Computed values

1. Ge2SeTe (space group Cm), neutral Se-on-Te antisite (site 1 of 3), 36-atom cell, from the pure elements: PET-OMAD-S (machine-learned potential) defect formation enthalpy ΔH_f -0.29 eV
2. high-temperature clinoenstatite (magnesium metasilicate) (space group C2/c), (001)-oriented surface, slab thickness = 9.8 Å: GGA-PBEsol surface energy per unit area 1.14 J/m2
3. Ru2CoAl3 intermetallic (space group Cmmm), (100)-oriented surface, slab thickness = 4.1 Å: r2SCAN meta-GGA surface energy per unit area 2.58 J/m2
4. ordered Hf0.25Ti0.75O2 (space group Cm): GGA-PBE unit cell dimension a 10.65 angstrom, b-axis lattice constant 3.873 angstrom, c lattice constant 7.711 angstrom, ∠(a, c) of the conventional cell 111.0 deg
5. rutile tin dioxide(001), slab thickness = 8.1 Å: GGA-PBE average nearest-neighbour interatomic distance 2.030 angstrom, z_max − z_min of the slab's atomic positions 6.736 angstrom, separation of the closest pair of atoms 1.988 angstrom
6. ordered W0.25Mo0.75S1.5Se0.5 (space group P3m1), neutral S monovacancy (V_S) (site 3 of 6), 36 atoms per supercell, pure elements as reference: PBE+D3(BJ) defect formation enthalpy ΔH_f 3.56 eV
7. NbSiC2 (space group P63mc): GGA-PBEsol formation energy from the elements 0.14 eV per atom
8. ordered Ga0.5Al0.5BN2(010) (space group Cm), slab thickness = 7.1 Å: SCAN (remark: doubtful: it includes the strain energy of another functional's geometry) surface energy per unit area 1.33 J/m2
9. ordered Zr0.5Ti0.5N (space group R-3m), neutral Ti monovacancy (V_Ti), 28 atoms per supercell, pure elements as reference: TPSS (remark: doubtful: it includes the strain energy of another functional's geometry) defect formation enthalpy ΔH_f 3.34 eV
10. HfSSe (space group P-3m1), substitutional Sb on the S site (Sb_S), 1/8 substitution: r²SCAN+D3(BJ) calculated HOMO-LUMO energy gap ΔE_HL 0.000 eV
11. TiVSi4 (space group Amm2), (010) surface, 3.5 Å film: r2SCAN meta-GGA work function Φ 4.64 eV
12. wurtzite cadmium selenide: MS2 (remark: doubtful: it includes the strain energy of another functional's geometry) formation energy from the elements -0.57 eV per atom [lab value: formation enthalpy = -136.4 kJ/mol (α, 298.15 K, emf)]